Calculated properties

| Crystal | Symmetry | observed | Method | Result |
|---|---|---|---|---|
| yttrium iridium selenide Y<sub>2</sub>IrSe | R-3m | - | r2SCAN | nearest-neighbour Y–Ir distance 2.79 Å; nearest-neighbour Y–Se distance 3.00 Å |
| EuRuTeO<sub>6</sub> | P-31c | - | HSE06 | theoretical direct band gap 0.10 eV |
| CsMo<sub>2</sub>O<sub>2</sub>(PO<sub>4</sub>)(P<sub>2</sub>O<sub>7</sub>) | P2/c | - | r2SCAN+U shifted to the HSE06 gap | refractive index n (λ → ∞) 1.78; high-frequency relative permittivity 3.16; refractive index at 589 nm 1.82; birefringence in the long-wavelength limit 0.110; optical birefringence at 589 nm 0.120; ν<sub>d</sub> 23 |
| Au8In2Al | C2/m | - | r2SCAN | Au 5d electron count per atom (filled states) 9.7; centroid of the occupied Au 5d PDOS (E<sub>F</sub> = 0) -4.68 eV; In 5s electron count per atom (filled states) 1.4; centroid of the occupied In 5s PDOS (E<sub>F</sub> = 0) -5.73 eV; In 5p electron count per atom (filled states) 2.2; centroid of the occupied In 5p PDOS (E<sub>F</sub> = 0) -3.94 eV |
| silver chromium bromide Ag<sub>5</sub>CrBr<sub>8</sub> | Cmmm | - | r2SCAN+U+rVV10 | magnetic moment 0.2 μB/atom |
| Hf-Co-Sn compound Hf<sub>2</sub>CoSn<sub>2</sub> | C2/m | - | r2SCAN | magnitude of the Co spin magnetic moment with spin-orbit coupling 1.01 μB |
| platinum (Pt) | I4/mmm | Pt (Fm-3m): plasma energy 6.6 eV (300 K, infrared Drude fit) | r2SCAN | bare intraband plasma frequency ħω_p 10.21 eV; minimum Drude plasma frequency over polarization directions 9.97 eV; position of the lowest plasmon resonance 22.37 eV; localised surface plasmon Q factor (−ε<sub>1</sub>/ε<sub>2</sub>) for 633 nm light 1.7; fraction of incident sunlight absorbed by an opaque specimen 16 %; visible light transmittance of a 10 nm film 20 % |
| Mg-Ag compound Mg<sub>5</sub>Ag<sub>3</sub> | I4/mcm | - | r2SCAN | Ag 4d electron count per atom (filled states) 9.9; centroid of the occupied Ag 4d PDOS (E<sub>F</sub> = 0) -5.47 eV |
| rubidium gold hydride RbAuH<sub>3</sub> | I4/mmm | - | HSE06 | theoretical direct band gap 3.16 eV; theoretical electronic band gap E<sub>g</sub> with SOC included 3.10 eV; theoretical minimum direct band gap with spin-orbit coupling 3.11 eV |
| cadmium scandium tantalum oxide Cd<sub>2</sub>ScTaO<sub>6</sub> | P2<sub>1</sub>/c | - | HSE06 | theoretical electronic band gap 4.2 eV |
| SrV<sub>2</sub>O(PO<sub>4</sub>)<sub>2</sub> | Pnma | - | r2SCAN+U | average Bader charge of Sr 1.70 e; average Bader charge of V 2.01 e; average Bader charge of P 3.89 e; average Bader charge of O -1.50 e |
| potassium silver molybdenum chloride KAg<sub>2</sub>MoCl<sub>8</sub> | P-1 | - | r2SCAN+U+rVV10 | centroid of the occupied Cl 3p PDOS (E<sub>F</sub> = 0) -2.75 eV |
| Ba3YPd2O9 | P63/mmc | - | r2SCAN | d ln μ/d ln V of the magnetic moment μ 0.20; bulk modulus −V(∂P/∂V) 118 GPa |
| Ca-La-Y-Co compound CaLa<sub>2</sub>YCo | P4/mmm | - | r2SCAN | average Bader charge of Ca 0.93 e; average Bader charge of La 0.47 e; average Bader charge of Y 0.35 e; average Bader charge of Co -2.12 e |
| W<sub>3</sub>Te<sub>2</sub>Se<sub>4</sub> | P-6m2 | - | r2SCAN+rVV10 | dE_g/dP 53.9 meV/GPa; theoretical volume deformation potential of the band gap a<sub>V</sub> -1.81 eV; theoretical derivative of the smallest direct gap with respect to ln V -1.81 eV; bulk modulus −V(∂P/∂V) 33.6 GPa |
| Ag6SeSF2 | P1 | - | r2SCAN | stiffness coefficient c<sub>24</sub> 3.2 GPa; stiffness coefficient c<sub>25</sub> 2.3 GPa; stiffness coefficient c<sub>26</sub> 0.6 GPa; stiffness coefficient c<sub>34</sub> -4.5 GPa; stiffness coefficient c<sub>35</sub> -0.9 GPa; stiffness coefficient c<sub>36</sub> 2.0 GPa |